Simulation summary

Within PBEsol, Mg$_{2}$Ti$_{4}$CN (space group P$\bar{3}$m1) is found to have an E$_{form}$ of -0.77 eV/atom.